Calculated properties

We ran LAK on r2SCAN geometries on an In atom (bonded to 4 O; to 5 O without the defect; 3.31 Å from the defect) at an O vacancy holding one H (charge -1; as H on metal; the missing O was bonded to 2 In and 1 Zn; nearest metals Zn at 1.7 Å, In at 1.7 Å, In at 2.3 Å, Zn at 3.2 Å and In at 3.3 Å) in amorphous InGaZnO4 of low density (5.53 g/cm³) (remark: such values missed their lab check, which had only other elements; a learned potential made the glass; metals trap two of the electrons, and in HSE06 such forms are almost never as stable as charge +1; the sign means little, as η is near 1) and found that its indium-115 quadrupolar coupling C_Q is -232 MHz.